- FePd2Ni in P2/m, at 12 GPa: EAM (force field) volume 12.4 A^3/atom
- calcium cobalt fluoride (CaCoF5) in Immm: SevenNet-0 (machine-learned potential) volume 14.7 A^3/atom
- Zr5Ru4Co in P4/mmm, at 3 GPa: PBEsol volume 16.3 A^3/atom
- Mo4S6SeTe in P1: rev-vdW-DF2 volume 19.2 A^3/atom